First-principles data

With TASK, we obtain for a (010) film of SiS2 (about 12 Å thick) a calculated energy gap of 3.4 eV.

Calculations on Cd₂PbSe₃ in C2/c with r²SCAN+rVV10 yield a calculated energy gap of 0.2 eV.